Simulation summary

## MgSn(BO3)2 (R-3)
a calculation of effective masses (r²SCAN on HSE06's structure, without spin-orbit coupling) results
magnitude of the exchange splitting of the conduction band edge: 0.00 eV
splitting between the lowest and next conduction bands at the conduction band minimum: 2.74 eV
closest approach in energy of the top valence band to the next lower band around the VBM: 0.00 eV
minimum eigenvalue of the hole effective-mass tensor: 2.47 m₀
effective hole mass mh* along the direction of largest mass: 14.23 m₀
absolute VBM offset between spin channels: 0.00 eV

## EuBi11O11(SO3)6F (P1)
r2SCAN results
mean atomic volume: 14.4 Å³ per atom

## half-Heusler MnPdTe(210) surface
r2SCAN results
surface formation energy: 0.73 J/m2

## Mn6Ni16Si7 (Fm-3m)
r2SCAN results
maximum local moment m_max: 3.91 Bohr magnetons
saturation magnetisation μ_0M_s: 0.00 T
magnitude of the spin polarisation of the Fermi-level density of states: 0.00 %
min(E_non-FM) − EFM: -36 meV per magnetic atom

## Ti6GaC (R-3)
r2SCAN results
remark: the magnetic order is undecided
maximum local moment m_max: 0.09 Bohr magnetons
saturation magnetisation μ_0M_s: 0.10 T
magnitude of the spin polarisation of the Fermi-level density of states: 8 %
min(E_non-FM) − EFM: 3 meV per magnetic atom

## Ca2Ta2O7 (Fd-3m)
HSE06 results
magnetization M: 0.00 μB/atom

## Y3BiN2 (Immm)
r2SCAN results
mean atomic volume: 20.5 Å³ per atom

## Ti4Co9Al3 (Pm-3m), double counting: fixed, kelvin: 600
r²SCAN+DMFT at 600 K with a fixed double counting results
relative DMFT spectral weight of the magnetic ions at the poorer gap edge (taken as 0 for no gap or a gap set by a wide band): 0.00 %